[r²SCAN] francium plutonium fluoride (FrPuF6) in R-3, No. 148: distance between the nearest plutonium and fluorine atoms = 2.06 angstrom, distance between the nearest francium and fluorine atoms = 3.17 angstrom
[r²SCAN+rVV10] La4SnTe2S in Imma, No. 74: per-atom electron population of the occupied Sn(5p) states = 3.0, Sn 5p-band center vs. E_F (occupied states) = -1.45 eV, per-atom electron population of the occupied Te(5s) states = 1.6, Te 5s-band center vs. E_F (occupied states) = -11.95 eV, per-atom electron population of the occupied Te(5p) states = 4.4, Te 5p-band center vs. E_F (occupied states) = -3.69 eV
[r²SCAN] Cr-Mn-Ru compound CrMn2Ru in P4/mmm, No. 123: net magnetic moment μ = 1.01 Bohr magnetons per atom
[r²SCAN+rVV10] C16H12Cl2O2S in P-1, No. 2: density-of-states mass of conduction electrons = 8.1 m₀, effective DOS N_c (T = 300 K) = 5.8e+20 cm⁻³, E_CB2 − E_CB1 = 0.01 eV, hole eff. mass = 21 m₀, m_h* (DOS) = 11 m₀, N_v at 300 K = 9.1e+20 cm⁻³
[r²SCAN] Ti-V-Rh compound Ti6VRh5 in Cmmm, No. 65: mean atoms-in-molecules (AIM) basin volume for Ti = 9.9 Å^3, mean atoms-in-molecules (AIM) basin volume for V = 14.1 Å^3, mean atoms-in-molecules (AIM) basin volume for Rh = 20.4 Å^3
[r²SCAN] calcium scandium phosphide (CaScP) in I4/mmm, No. 139: Ca magnetic moment = 0.03 μ_B, Sc magnetic moment = 0.41 μ_B
[r²SCAN+rVV10] Cs2TeI in Cmcm, No. 63: ΔE_f = -1.37 eV atom⁻¹
[r²SCAN] Sc2O2Te in I4/mmm, No. 139: G = 45.3 GPa, Young modulus = 118 GPa, Poisson's ratio (μ) = 0.30, density = 5.11 g cm⁻³, bulk modulus (K) = 95.8 GPa, universal anisotropic index = 2.9
[r²SCAN] Sc-Cu-Al compound Sc3Cu2Al7 in R-3m, No. 166 (remark: metallic, and in good metals electrons carry most of the heat): bulk-to-shear modulus ratio = 1.35, longitudinal acoustic velocity = 7.39 km s⁻¹, shear wave velocity = 4.52 km s⁻¹, mean sound speed = 4.99 km s⁻¹, Debye temp. = 580 K, minimum lattice contribution to the thermal conductivity = 1.4 W/mK
[r²SCAN] potassium sodium aluminum hydride (K2NaAlH6) in Fm-3m, No. 225: distance between the nearest aluminum and hydrogen atoms = 1.76 angstrom, distance between the nearest sodium and hydrogen atoms = 2.26 angstrom, distance between the nearest potassium and hydrogen atoms = 2.85 angstrom
[r²SCAN] lithium silver plutonium fluoride (LiAgPuF6) in P-31c, No. 163: distance between the nearest lithium and fluorine atoms = 2.04 angstrom, distance between the nearest plutonium and fluorine atoms = 2.17 angstrom, distance between the nearest silver and fluorine atoms = 2.44 angstrom
[r²SCAN] Au-In compound Au3In4 in C2/m, No. 12: worst-axis ρ_0λ = 15.5 ×10⁻¹⁶ Ω m²
[r²SCAN+U+rVV10] Fr6Co2O5 in Cm: electron effective mass along the b axis = 0.32 m₀, electron m* at 2° relative to [101] = 0.34 m₀, electron m* at 3° relative to [10−1] = 0.37 m₀
[r²SCAN+U] CaV(BO3)2 in P-1: elastic tensor component C24 = -14.0 GPa, elastic tensor component C25 = -20.6 GPa, elastic tensor component C26 = -1.3 GPa, elastic tensor component C34 = 0.8 GPa, elastic tensor component C35 = -0.4 GPa, elastic tensor component C36 = -2.4 GPa
[r²SCAN+rVV10] francium palladium chloride (FrPd2Cl8) in P2/m, No. 10: mean atomic volume = 28.8 Å3/atom
[r²SCAN] thallium plutonium oxide (TlPu2O6) in P-31m, No. 162: net magnetic moment μ = 0.78 Bohr magnetons per atom
[r²SCAN] yttrium iron rhodium boride (Y2FeRh4B4) in Fmmm, No. 69: L* (CIELAB colour) = 79, CIELAB a* = -3, CIE b* = 5, C* = 6
[r²SCAN] ThSc4Mg3 in P4/mmm: magnetization = 0.013 T, spin polarisation P(E_F) = 8 %
[r²SCAN+U+rVV10] lithium thallium vanadium bromide (LiTl2VBr6) in P-1, No. 2: effective mass of electrons at an angle of 3° to the crystallographic b axis = 3.8 m₀, electron m* at 20° relative to [10−1] = 22 m₀
[r²SCAN+rVV10] lanthanum rhodium telluride (La2RhTe) in R-3m, No. 166: L* (CIELAB colour) = 69, CIELAB a* = 0.00, CIE b* = -7, C* = 7
[r²SCAN] Mn-Co compound MnCo2 in Cmcm, No. 63: mean atoms-in-molecules (AIM) basin volume for Mn = 10.9 Å^3, mean atoms-in-molecules (AIM) basin volume for Co = 12.1 Å^3
[r²SCAN] Mg-Zn-Ga compound Mg8ZnGa2 in Immm, No. 71: mean atomic volume = 20.1 Å3/atom
[r²SCAN] LaCeOs2P2O2 in P4mm, No. 99: mean atoms-in-molecules (AIM) basin volume for La = 19.0 Å^3, mean atoms-in-molecules (AIM) basin volume for Ce = 17.8 Å^3, mean atoms-in-molecules (AIM) basin volume for Os = 18.4 Å^3, mean atoms-in-molecules (AIM) basin volume for P = 18.1 Å^3, mean atoms-in-molecules (AIM) basin volume for O = 12.9 Å^3
[r²SCAN+rVV10] tantalum vanadium sulfide (TaV2S6) in P-1, No. 2: distance between the nearest vanadium and sulfur atoms = 2.24 angstrom, distance between the nearest tantalum and sulfur atoms = 2.34 angstrom